Simulation summary

## Ti4InC2P (P-6m2), (11-20) surface, 6.2 Å film
TASK results
workfunction: 3.22 eV

## Zr2PtGa2 intermetallic (P4/mbm), neutral platinum vacancy (V_Pt), 30-atom cell
PBEsol results
mean density of states in a window of roughly ±0.4 eV centred on EF: 0.527 states/eV per atom